First-principles data

Formula  Symmetry  Functional  Remark  Highest zone-center phonon frequency [cm⁻¹]
tetragonal Au₄Cu₄Ge  #139  PET-MAD-S 1.6 (machine-learned potential)  without LO-TO splitting  184
orthorhombic ordered W₀.₅Mo₀.₅GeSi  #38  PET-MAD-S 1.6 (machine-learned potential)  without LO-TO splitting  364
rhombohedral BaCaIrGa  #160  PET-OMat-S (machine-learned potential)  without LO-TO splitting  209
monoclinic Cs₂Cd₂SPo₂  #12  DFT (PBEsol)  without LO-TO splitting  314
tetragonal Zr₄TaC₄  #87  SevenNet-0 (machine-learned potential)  without LO-TO splitting  624
hexagonal La₃Pd₂CuIn₃  #189  DFT (PBEsol)  without LO-TO splitting  170
monoclinic ZrSn₂S₄Se₂  #12  rVV10  without LO-TO splitting  304
orthorhombic YSc₂InN₄  #74  SevenNet-l3i5 (machine-learned potential)  without LO-TO splitting  590
orthorhombic Ca₃Mg₂In₂  #71  SevenNet-0 (machine-learned potential)  without LO-TO splitting  236
BaY3Ru  Pmma  DFT (PBEsol)  without LO-TO splitting  212
tetragonal Ti₃Mo₂Al  #123  EAM (force field)  doubtful: it relaxed to a cell whose proportions differ from the given one's by over 8%; without LO-TO splitting  269
rhombohedral MgScPd₄Ga₂  #166  SevenNet-0 (machine-learned potential)  without LO-TO splitting  251